Calculated properties

According to DFT-HSE06, V_Zn^{0} (site 1 of 5) in MgZn5S3Te3 in P3m1 (36-atom supercell, referenced to the pure elements) (remark: doubtful: it includes the strain energy of another functional's geometry) has a formation energy E_f of 3.19 eV.
At the DFT (LDA) level, the (010) surface of TaW4Mo in P21/m (8.9 Å thin film) shows a N(E) within ~0.2 eV of E_F of 0.721 states/eV per atom.
At the DFT-HSE06 level, a (110) film of Fe4Ge (about 9 Å thick, with Co for the outermost Fe) shows a N(E) within ~0.2 eV of E_F of 0.335 states/eV per atom, a spin polarisation near the Fermi level of -10.56 % and a max. atomic spin moment m_s of 3.112 μB.
According to DFT (LDA), Nb2Sn in I4/mmm has a calculated energy gap of 0.00 eV.
At the HISS level, ScIrGa in Pnma shows a calculated energy gap of 0.00 eV.
At the DFT-PBEsol level, Cl substituting for Se (site 1 of 2) in MgAg2SiSSe3 in Cm (1 in 12) shows a total spin magnetic moment of the cell of 1 μB and a max. atomic spin moment m_s of 0.226 μB.
According to HSEsol, the (001) surface of Ti6C2O in P42/mnm (13.7 Å film) has a calculated energy gap of 0.00 eV.
At the r2SCAN+rVV10 level, Sb_Bi in La5Rh2Bi in Fmmm (1 out of 4) shows a substitution energy of -0.49 eV.
At the r2SCAN+rVV10 level, Pb_Na in Na2SnF6 in P-31m (1 out of 6) shows a substitution energy of 4.52 eV.
At the DFT-r2SCAN level, V_Ni^{0} (site 3 of 3) in CoNi3Cu2Al6 in Amm2 (24-atom supercell) shows a N(E) within ~0.4 eV of E_F of 0.390 states/eV per atom.
According to optPBE-vdW, Pt substituting for Sn in Cu2ZnSnS4 in I-42m (1 in 4) (remark: doubtful: it includes the strain energy of another functional's geometry) has a substitution energy of 1.68 eV.
At the DFT-r2SCAN level, the (100) surface of Pb4CdS5 in I4/m (9.2 Å thin film) shows a γ_surf of 0.36 J/m^2.
At the SOGGA11 level, Na_Mg (site 1 of 2) in CsMgH3 in R-3m (dopant: Na, 16.7%) shows a calculated width of the largest electronic gap close to E_F of 2.401 eV and a calculated energy gap between occupied and unoccupied states of 0.000 eV.
At the DFT-PBEsol level, Sr3AlO in Pm-3m shows a B_0 of 43 GPa.
At the DFT-r2SCAN level, BaAsF in Cmcm shows a mean atomic volume of 24.0 Å3/atom.
According to DFT-PBEsol, the (11-20) surface of Ca2Zn2SiGe in P-6m2 (8.4 Å film) has a VBM depth below vacuum of 3.58 eV.
According to DFT-r2SCAN, O_C (site 3 of 4) in 8H-SiC (dopant: O, 12.5%) has an a-axis lattice constant of 3.113 angstrom, a c-axis length of 19.80 angstrom, an avg. dopant–NN distance (4 neighbors) of 1.858 angstrom and a per-atom volume change ΔV/V_0 of 0.527 %.
According to DFT-PBEsol, Al_As^{0} (site 5 of 6) in Al7PAs6 in R3m (42-atom supercell, referenced to the pure elements) (remark: doubtful) has a formation energy E_f of 3.69 eV.
At the r2SCAN+SOC level, the (100) surface of Gd2CoAl4Ge2 in I4/mmm (4.1 Å thin film) shows a N(E) within ~0.2 eV of E_F of 0.567 states/eV per atom, a max. atomic spin moment m_s of 6.934 μB and a largest absolute orbital contribution to an atom's magnetic moment of 0.041 μB.
According to DFT-r2SCAN, LaPt4Al3 in R-3m has an a-axis lattice constant of 4.270 angstrom and a c-axis length of 26.91 angstrom.
According to DFT (LDA), Pt_Ir in B2 IrAl (1 out of 16) (remark: doubtful: it includes the strain energy of another functional's geometry) has a substitution energy of 0.44 eV.
At the SOGGA level, the (010) surface of eta-AuSn4 in Ccce (5.9 Å thin film) (remark: doubtful: it includes the strain energy of another functional's geometry) shows a γ_surf of 0.44 J/m^2.
At the DFT (LDA) level, Se_S^{0} (site 2 of 4) in ordered PbS0.75Se0.25 in P-1 (32-atom supercell, referenced to the pure elements) (remark: doubtful: it includes the strain energy of another functional's geometry) shows a formation energy E_f of 0.08 eV.
At the DFT-PBEsol level, Si_Sb in NaMgSb in P4/nmm (1 out of 16) shows a substitution energy of 1.91 eV.
At the LC-ωPBE level, Li_Sn^{0} (site 1 of 2) in ordered Na0.5Li0.5SnBr3 in R3 (30-atom supercell) shows a calculated energy gap between occupied and unoccupied states of 4.526 eV.
At the DFT-r2SCAN level, a neutral Sb vacancy (10-fold site) in Hf5Sb3 in Fmmm (32-atom cell, Hf-rich) shows a formation energy E_f of 3.65 eV.
According to DFT-PBEsol, Mn substituting for Mo (site 1 of 2) in Mo2GaC in R3m (25% Mn) has a N(E) within ~0.4 eV of E_F of 0.517 states/eV per atom, a spin polarisation near the Fermi level of -11.81 %, a total spin magnetic moment of the cell of 1.78 μB and a max. atomic spin moment m_s of 1.668 μB.
At the DFT-HSE06 level, In substituting for Zn in Cd3ZnS3Se in Amm2 (1 in 4) shows a calculated width of the largest electronic gap close to E_F of 1.407 eV and a calculated energy gap between occupied and unoccupied states of 0.000 eV.
According to PET-OMat-S (machine-learned potential), a neutral Ga vacancy (site 3 of 4) in Ga7As2Sb5 in I-4m2 (28-atom cell, from the pure elements) has a formation energy E_f of 2.34 eV.
According to r2SCAN+D3(BJ), a sheet of YAsS4 in P-1 (1 layer) has a cleaving energy of 0.26 J/m^2.
According to DFT-HSE06, the (100) surface of FeRh2Ge in I4/mmm (4.0 Å thin film) has a work function Φ of 4.44 eV.
According to DFT-r2SCAN, H_i^{0} in MgZr9In2 in P4/mmm (24-atom supercell, referenced to the pure elements) has a formation energy E_f of -0.86 eV.